Simulation summary

r²SCAN+rVV10 gives the reaction Nb-O + HBr → Nb-Br + H-O of one molecule with one Nb-O bond in Nb₂O₅ with an amorphous structure (in the product state after cleavage of one typical Nb–O bond (length 2.01 Å, Nb–O–Nb angle 141°, Nb center bound to 5 O, departing O to 2 Nb)) (remark: a learned potential made the glass; other bonds change too; the molecule splits at another bond first; the attacked bond doesn't fully break) an interatomic distance from the attacked Nb center to the leaving-group O of 2.39 Å, an internuclear distance r between the attacked niobium and the bromine of the attacking molecule of 2.81 Å, a separation between the incoming molecule's Br and the transferred H of 4.83 Å and a distance between the leaving-group oxygen and the transferring hydrogen of 0.97 Å.